First-principles data

A (10-11) slab of hexagonal MoU2 was studied in r2SCAN+rVV10, where its surface formation energy equals 2.57 J/m^2.
Within the Boltzmann equation for a metal (on r2SCAN's electron-phonon coupling, with PBEsol's spin-orbit correction), MoSi2-type CuHf2 (#139) (spin-orbit: if heavy) is found to have a phonon contribution to the electrical resistivity at 300 K of 35.65 μΩ cm, a ρph(300 K) along the best-conducting direction (r2SCAN, SOC-corrected where applicable) of 30.73 μΩ cm, a maximum-to-minimum directional resistivity ratio from r2SCAN with any spin-orbit coupling correction of 1.71, a r2SCAN electron mean free path at 300 K, including any spin-orbit correction of 6.8 nm, a Drude momentum relaxation time of electrons at 300 K in r2SCAN, with any spin-orbit coupling correction included of 12.9 fs and a line resistivity at 8 nm linewidth and 300 K (square cross-section, r2SCAN with any spin-orbit coupling correction) of 50.5 μΩ cm.
Within r2SCAN meta-GGA, TlBa2Sr2V3O12 (R-3m) is found to have a mass density of 5.30 g/cm^3, an energy relative to competing phases of 12 meV per atom and a cohesive energy Ec of 5.83 eV atom⁻¹.
When CdSe (F-43m) is measured, the density is 5.655 g/cm³ (zincblende, 300 K). When CdSe (P63mc) is measured, the cohesive energy is 484 kJ/mol (heats of formation). zinc blende CdSe (#216) was studied in r2SCAN meta-GGA, where its mass density equals 5.51 g/cm^3 and its cohesive energy Ec equals 2.56 eV atom⁻¹.
Al2Bi2NaRbSb6 (#31) (temperature: 300) was studied in Boltzmann equation in PET-MAD, on a structure that the potential relaxed and DFT didn't, where its directionally averaged lattice contribution to the thermal conductivity at 300 K (MLFF + BTE) equals 0.54 W m⁻¹ K⁻¹, its κL along the highest-κL direction (BTE, MLIP, 300 K) equals 1.01 W m⁻¹ K⁻¹, its κL along the lowest-κ direction at 300 K (MLIP, BTE) equals 0.29 W m⁻¹ K⁻¹, its anisotropy factor κ_lat(max)/κ_lat(min) at T = 300 K from the BTE with MLIP force constants equals 3.52, its MLIP-BTE average κ_lat at 300 K with no isotope scattering equals 0.54 W m⁻¹ K⁻¹ and its mode-averaged relative phonon linewidth ⟨Γ/ω⟩ (MLFF + BTE, 300 K) equals 5.21 %.
Within r2SCAN meta-GGA, CuTi3 (#123) is found to have a formation energy of 0.01 eV atom⁻¹.
A (110) slab of Au2Cd2Cs (#139) was studied in r2SCAN+rVV10, where its workfunction equals 3.28 eV.
Within r2SCAN meta-GGA, AlBS3 (Cmc21) is found to have a TD-DFT optical penetration depth δp at λ = 30.4 nm of 265.4 nm, a TD-DFT optical penetration depth δp at λ = 58.4 nm of 16.1 nm, a 30.4 nm reflectivity calculated with time-dependent DFT of 0.25 % and a 58.4 nm reflectivity calculated with time-dependent DFT of 11.7 %.
Ag2In2SeTe3 (#5) was studied in r2SCAN meta-GGA, where its average volume per atom equals 32.5 Å3/atom.
Within r2SCAN+rVV10, the (11-1) surface of Be3H2F4 (C2) is found to have a surface formation energy of 0.81 J/m^2.
Within r2SCAN+U+rVV10, spinel Co2MgO4 is found to have a bulk modulus K of 219 GPa.
A (211) slab of N4Th3 (#220) was studied in r2SCAN meta-GGA (remark: may be polar), where its surface formation energy equals 1.40 J/m^2.
ScGe2SbTe6 (R3) (temperature: 600, bands: hse06, carriers: electrons, doping: 19) was studied in phonons at Γ and the response to a field (r2SCAN+rVV10), where its relative permittivity εr (static, AMSET input) equals 20.9 and its effective POP energy equals 17 meV.
Ba2TaO4 (I4/mmm) was studied in r2SCAN meta-GGA, where its width of the transparency window above the lowest plasmon equals 3.07 eV, its spectral bandwidth of optical hyperbolicity equals 0.41 eV, its chroma equals 22, its CIELAB lightness equals 28, its CIE a* equals 21 and its b* (yellowness/blueness) equals -6.
Within HSE06 hybrid DFT, Hf2O13Ta2Zr2 (#12) is found to have a theoretical Eg of 4.24 eV.
Within HSE06 hybrid DFT, GeScSe3 (#162) is found to have a theoretical Eg of 1.66 eV.
Ga2Te5 (#87) (temperature: 300) was studied in Boltzmann equation in r2SCAN+rVV10 (remark: relaxed again to a volume 9% larger than its try's), where its isotropically averaged lattice contribution to the thermal conductivity at 300 K (vdW-corrected r2SCAN) equals 3.1 W m⁻¹ K⁻¹, its lattice thermal conductivity along the least conductive direction at 300 K (BTE, r2SCAN) equals 2.52 W m⁻¹ K⁻¹, its anisotropy factor κ_lat(max)/κ_lat(min) at T = 300 K from the BTE with the r2SCAN meta-GGA equals 1.69, its ⟨Γ/ω⟩ (phonon BTE, r2SCAN, 300 K) equals 1.18 % and its Wigner coherence term as a fraction of the total lattice thermal conductivity at 300 K (r2SCAN, Boltzmann transport) equals 1.53 %.
Within HSE06 hybrid DFT, AsPZn3 (#137) is found to have an average volume per atom of 19.8 Å3/atom.
Within r2SCAN+rVV10, the (001) surface of Sr2MgBi2 (Cmc21) (remark: may be polar) is found to have a surface formation energy of 0.66 J/m^2.
A (11-20) slab of SeSn (#160) was studied in r2SCAN meta-GGA, where its surface formation energy equals 0.25 J/m^2.
As2CsInZn (#12) was studied in HSE06+D3, where its average volume per atom equals 26.8 Å3/atom.
Within r2SCAN meta-GGA, ordered Sr0.5Ca0.5Ga2 (#191) is found to have a formation energy of -0.59 eV atom⁻¹.
Cs2InSb2 (Pnma) was studied in r2SCAN+rVV10, where its net magnetic moment μ equals 0.00 μB per atom.
Within r2SCAN meta-GGA, CuZnTiO4 (Imma) is found to have a net magnetic moment μ of 0.00 μB per atom.
Within r2SCAN meta-GGA, N5Ti3 (#123) is found to have an elastic shear modulus of 102 GPa and a Young modulus of 263 GPa.
HgO6PbTi2 (#146) was studied in r2SCAN meta-GGA, where its formation energy equals -2.30 eV atom⁻¹.
Al2CsGa2Sb3Te2 (#115) was studied in r2SCAN+rVV10, where its average volume per atom equals 31.7 Å3/atom.
Si2Zr3 (#127) (spin-orbit: if heavy) was studied in r2SCAN meta-GGA, where its ρph(300 K) along the best-conducting direction (r2SCAN, SOC-corrected where applicable) equals 31.13 μΩ cm, its maximum-to-minimum directional resistivity ratio from r2SCAN with any spin-orbit coupling correction equals 1.15, its Ziman resistivity ρe-ph at T = 77 K (r²SCAN plus SOC correction, if any) equals 4.18 μΩ cm, its relative increase in electron-phonon resistivity with temperature at 300 K in r²SCAN (spin-orbit correction included, if any) equals 0.382 % per K, its Drude momentum relaxation time of electrons at 300 K in r2SCAN, with any spin-orbit coupling correction included equals 11.4 fs and its Drude plasma frequency from r2SCAN, SOC-corrected where applicable equals 3.54 eV.
A (01-12) slab of Al2Ge2Tb (#164) was studied in r2SCAN meta-GGA, where its workfunction equals 4.19 eV.
As2Ge3Te3 (#160) was studied in rev-vdW-DF2, where its formation energy equals -0.04 eV atom⁻¹.
HfPd2Au3 (C2/m) was studied in r2SCAN meta-GGA, where its r2SCAN electron-phonon resistivity at 300 K in the lowest-resistivity direction equals 16.99 μΩ cm, its maximum-to-minimum directional resistivity ratio from the r²SCAN functional equals 1.45, its phonon-limited resistivity at 77 K from the Ziman formula (r2SCAN) equals 4.13 μΩ cm, its r2SCAN relative temperature coefficient of the electron-phonon resistivity, d(ln ρ)/dT, at 300 K equals 0.343 % per K, its Drude relaxation time at 300 K (r2SCAN) equals 13.1 fs and its ħω_p (r²SCAN) equals 4.37 eV.
Within r2SCAN meta-GGA, Be2Si2C3 (P42/nmc) is found to have a mass density of 2.97 g/cm^3, an energy relative to competing phases of 133 meV per atom and a cohesive energy Ec of 5.84 eV atom⁻¹.